{"compound": "otherwise H-terminated Si(001)-2×1", "system": "band of the Ge-Si stretch of SiH3 bonded to Ge (mixed with the motion of the slab's own bonds; one mode per cell) at the reacting site after the step SiH3Cl(g) → SiH3* + Cl* (at neighbouring atoms of two dimers in one row (bare Ge and bare Ge)), computational cell 2.4 nm² in area", "method": "r2SCAN+rVV10", "remark": "the product may have lower forms", "harmonic wavenumber [cm-1]": 351, "harmonic wavenumber with D in place of H [cm-1]": 340}
{"compound": "a-InGaZnO (In:Ga:Zn = 2:1:1)", "system": "Zn atom (neighbours O at 1.91, 1.93 and 1.99 Å; H at 1.73 Å; nearest metal Zn at 2.94 Å; 1.73 Å from the defect) at an O vacancy holding one H (charge -1; as H on metal; the missing O was bonded to 3 In and 1 Zn; nearest metals Zn at 1.9 Å, In at 2.2 Å, In at 2.2 Å, In at 2.8 Å and Zn at 3.5 Å)", "method": "HSE06 on r2SCAN geometries", "remark": "such values missed their lab check; a learned potential made the glass; it may ionize in a larger cell; metals trap two of the electrons, and in HSE06 such forms are almost never as stable as charge +1; the sign means little, as η is near 1", "quadrupole coupling C_Q of ⁶⁷Zn [MHz]": -16.7, "field-gradient asymmetry η": 0.90}
{"compound": "Co", "space_group": "P63/mmc", "system": "free-standing 1.06 nm thick (10-10) film, 10 atomic layers, both surfaces Co-terminated and cleaved 0.71 Å above the next layer, T = 300 K, transport along [0001]", "method": "r2SCAN on rescaled PBEsol geometries", "remark": "not checked against measurements", "ballistic conductance per width [G₀/nm]": 13.8, "ballistic conductance per cross-sectional area [×10¹⁵ S/m²]": 0.997, "ratio to the bulk's ballistic conductance per area": 0.730, "ratio to the bulk's conductivity (at the same constant relaxation time)": 0.734, "share of the ballistic conductance in the majority spin channel [%]": 46}
{"compound": "TiO2 in the rutile structure with Y on 4 of the Ti sites and vacancies on 2 of the O sites in 8 formula units", "system": "most stable configuration found, fully relaxed cell, P1 symmetry, parent rutile axes a ≤ b, monodomain response at 0 K and fixed strain", "method": "PBEsol", "remark": "the same calculation in r2SCAN+rVV10 missed its lab check; the rutile cell is probably only metastable; undoped rutile TiO2 comes out much too soft", "lowest principal static permittivity": 12.3, "middle principal static permittivity": 19.3, "highest principal static permittivity": 20.2}
{"compound": "excess oxygen atom in a-Ru70Ta30", "system": "averaged over supercells, no ZPE correction", "method": "PBEsol on rescaled r2SCAN geometries", "remark": "not checked against measurements; a most stable site has a host atom moved to another place, and a lower one may have been missed; for H in metallic glasses such barriers are mostly above the measured ones; a learned potential made the glass", "activation energy of diffusion [eV]": 1.93}
{"compound": "SiH3N(C(CH3)(NCH3))(CH3) adsorbed on Si-terminated NiSi2(111)", "method": "optB88-vdW//rev-vdW-DF2", "remark": "the same calculation in rev-vdW-DF2 missed its lab check", "adsorption energy (negative if bound) [eV]": -1.17, "formation energy (against CH4(g), NH3(g), SiH4(g) and H2(g)) [eV]": 3.01}
{"compound": "4H-SiC(11-20) covered with H", "system": "neutral P atom on Si's site, slab model with a 1.07 nm² lateral cell", "method": "HSE06-D3(BJ)//r2SCAN+rVV10", "remark": "r2SCAN+rVV10 missed its lab check; its electronic state is in doubt", "segregation energy from the fifth atomic layer to the top atomic layer (negative if favourable) [eV]": -0.20, "segregation energy from the fifth atomic layer to the second atomic layer (negative if favourable) [eV]": -0.07, "segregation energy from the fifth atomic layer to the third atomic layer (negative if favourable) [eV]": 0.02, "segregation energy from the fifth atomic layer to the fourth atomic layer (negative if favourable) [eV]": -0.01, "segregation energy from the fifth atomic layer to the top atomic layer, with that site's H gone to the gas as ½ H2 (negative if favourable) [eV]": -1.64}
{"compound": "NiAl", "space_group": "Pm-3m", "system": "interstitial C, another low site, C next to 2 Al and 4 Ni, 1.43 Å from the nearest ideal Al site", "method": "r2SCAN", "shortest C-Al distance [Å]": 1.86, "shortest C-Ni distance [Å]": 1.96}
{"compound": "1L-MoS2 after adsorption of 2.9 Cl/nm²", "system": "periodic surface cell, 1.40 nm² in area", "method": "r2SCAN+rVV10", "remark": "a rebuilt layer, which a real surface needn't reach; this coverage is unstable against its neighbours, or a lower structure was missed", "mean Bader charge before the modification (lifted surface Mo bonded to 3 Cl of the added atoms) [e]": 1.33, "mean Bader charge after the modification (lifted surface Mo bonded to 3 Cl of the added atoms) [e]": 1.79, "mean length of the intact back bonds to S before the modification (lifted surface Mo bonded to 3 Cl of the added atoms) [Å]": 2.403, "mean length of the intact back bonds to S after the modification (lifted surface Mo bonded to 3 Cl of the added atoms) [Å]": 2.389}
{"compound": "CuAu-type InGaAs2", "system": "Pt_Ga, spin state with total moment 0 μB for defect charge +1 and 1 μB for defect charge 0", "method": "DD-r2SCAN + one-dimensional multiphonon theory with HSE06 coupling", "remark": "the spin is unsure; such values missed their lab check badly, and real capture can be far faster", "direct multiphonon capture cross-section at 300 K (hole capture at charge 0) [cm²]": 5.5e-15}
{"compound": "freestanding (101)-oriented tetragonal Hf0.5Zr0.5O2 (P42/nmc) thin film with a thickness of 8 cation layers", "system": "indexed with a = 3.6 Å, b = 3.6 Å, c = 5.2 Å, alternating Hf/Zr layers, no adsorbates", "method": "r2SCAN+rVV10", "remark": "not checked against measurements", "surface energy (mean of both faces) [J/m2]": 1.51, "energy relative to the bulk monoclinic (P21/c) phase [meV per cation]": 360.2, "energy of the crystal that it was cut from relative to the bulk monoclinic (P21/c) phase [meV per cation]": 94.9, "magnitude of the difference between its faces' vacuum levels [eV]": 0.02}
{"compound": "a-SiO2 slab with 4.1 surface OH per nm²", "system": "reaction O-H* + Mo(C6H6)2 → O-Mo(C6H6)(C6H6·H)* at a full inhibitor layer of acetic acid (bound by AcOH + OH* → C2H3O2* + H2O; 3.4 per nm²), A = 1.45 nm², P = 10 Pa", "method": "transition-state theory on optB88-vdW//r2SCAN+rVV10", "remark": "not checked against measurements; a structure isn't fully relaxed; one patch of a glass that a learned potential made; the product can fall back, so it assumes a further step that takes 1 s; the slab has a lower form; with estimated vibrations", "log10 of the net rate per site in s⁻¹, ignoring competing reactions (150 °C)": -25.7, "log10 of the net rate per site in s⁻¹, ignoring competing reactions (250 °C)": -23.5, "log10 of the net rate per site in s⁻¹, ignoring competing reactions (350 °C)": -22.0}
{"compound": "gaseous CH2=CHCN", "system": "name: acrylonitrile", "method": "binary-encounter-Bethe (BEB) theory on Hartree-Fock orbitals with an ωB97M-V threshold", "remark": "not checked against measurements", "total electron-impact ionization cross section at 100 eV [Å²]": 7.19, "total electron-impact ionization cross section at 200 eV [Å²]": 5.85, "total electron-impact ionization cross section at 500 eV [Å²]": 3.50, "total electron-impact ionization cross section at 1000 eV [Å²]": 2.14}
{"compound": "the gas-phase dissociation Cu(thd)⁻ → Cu + thd⁻", "system": "thd: 2,2,6,6-tetramethyl-3,5-heptanedionato", "method": "ωB97M-V//ωB97X-D3(BJ)", "remark": "not checked against measurements", "dissociation energy at 0 K [eV]": 1.06}
{"compound": "Ru(0001), with a quarter layer of O in hcp hollows (2×2)", "system": "reaction SiH3(NiPr2) → SiH3* + NiPr2* (dissociative adsorption), 1.01 nm² cell", "method": "r2SCAN+rVV10", "remark": "not checked against measurements; other bonds change too", "reaction energy (from the separated reactants to the product) [eV]": -1.25}
{"compound": "bare Cu(111) surface", "system": "inhibitor layer of 1-octanethiol (bound by OctSH → C8H17S* + ½ H2), 1.48 nm² of surface per supercell", "method": "rev-vdW-DF2//r2SCAN+rVV10", "remark": "r2SCAN+rVV10 missed its lab check on layers' densities and losses", "reaction energy per added molecule (from 4 to 4.7 per nm²) [eV]": -1.25, "reaction energy per added molecule (from 4.7 to 5.4 per nm²) [eV]": -1.39, "reaction energy per added molecule (from 5.4 to 6.1 per nm²) [eV]": -1.83, "reaction energy per added molecule (from 6.1 to 6.7 per nm²) [eV]": 3.00}
{"compound": "a-InGaZnO4 (cooling rate 3 K/ps)", "system": "O atom (bonded to 2 In and 1 Ga; 3.03 Å from the defect) at an O vacancy (charge 0; the missing O was bonded to 1 In and 2 Ga; nearest metals Ga at 1.5 Å, Ga at 1.7 Å, In at 2.4 Å, In at 3.2 Å and Ga at 3.6 Å)", "method": "LAK on r2SCAN geometries", "remark": "such values missed their lab check; a learned potential made the glass", "quadrupole coupling C_Q of ¹⁷O [MHz]": 4.27}
{"compound": "the aqueous cleavage of the Hf-O bond of Hf(OH)3-OHf(OH)3 (a cluster model of HfO2) by HF2⁻", "system": "3 further explicit waters, etchant at 1 mol/L, a path on which the metal first binds the new group", "method": "PBE0-D3(BJ)/SMD//B3LYP-D4", "remark": "this method missed its lab check; the change with temperature is unreliable; the metal has fewer neighbors than in many solids, so may react far more easily than its film; the metal may hold too few waters; ωB97M-V's barriers on metals are below measured ones; forms with a further bridge, which can be much lower, were left out", "log10 of the Eyring rate per bond in s⁻¹ (80 °C, 1 mol/L of etchant)": 6.6}
{"compound": "hydrogenated amorphous silicon carbonitride (a-SiCN:H, 39 at.% H, Si36N22C28H54 cell)", "system": "one Xe atom, at the minimum-energy site of one simulation cell, centre 2.96 Å from the closest atom of the guest-free glass, closest contact Xe···H = 3.05 Å", "method": "r2SCAN on r2SCAN+rVV10 geometries", "remark": "not checked against measurements; the glass is a bond-switching model", "solution energy (from the free gas, negative if bound) [eV]": -0.04}
{"compound": "wurtzite-structure GaN with 8.33% of its cation sites occupied by Dy", "system": "unstressed, disorder represented by a single Ga44Dy4N48 quasirandom cell", "method": "r2SCAN", "remark": "not checked against measurements", "lattice constant a [Å]": 3.239, "lattice constant c [Å]": 5.225}
{"compound": "gas-phase dissociation MeCp⁺ → C6H6 (SMILES CC1=CC=C[C]1) + H⁺", "system": "parent molecule: methylcyclopentadienyl radical", "method": "ωB97M-V//ωB97X-D3(BJ)", "remark": "not checked against measurements; a ground state's spin is unsure", "dissociation energy at 0 K [eV]": 10.34}
{"compound": "Si0.5Ge0.5(100)(2×1) surface with one hydrogen atom bonded to each end of every dimer", "system": "C atom (in C12H15Ru; bonded to H, 2 C and Ru; one of 7 alike) of reacted (benzene)(1,3-cyclohexadiene)ruthenium (turned into C12H15Ru (with H from the slab, on Si)), surface concentration Γ = 0.82 nm⁻²", "method": "PBEsol ΔSCF on r2SCAN+rVV10 geometries", "remark": "its lab check passed, but had no case like this; one random arrangement of the alloy; other products may be lower", "core-level C 1s binding energy (from the vacuum level of the adsorbate-free surface, calibrated to one measured line) [eV]": 289.39}
{"compound": "Si-terminated tetragonal MoSi2(112) with subsurface interstitial N", "system": "1.2 × 10¹⁴ N atoms/cm², most stable position down to a depth of 2.15 Å", "method": "rev-vdW-DF2", "height of N above the clean surface's top atoms [Å]": -1.02, "distance from N to the nearest Si [Å]": 1.74, "Bader charge of N [e]": -2.02}
{"compound": "the first intermediate in the aqueous cleavage of the Si-Si bond of SiH2(SiH3)-SiH3 (a cluster model of silicon) by F⁻", "system": "1 further explicit water, etchant at 1 mol/L, associative path; at this point: adduct", "method": "B3LYP-D4/C-PCM", "Si-Si distance (bond to the leaving group) [Å]": 2.344, "Si-F distance (new bond) [Å]": 1.906, "angle between the new bond and the bond to the leaving group [degrees]": 92}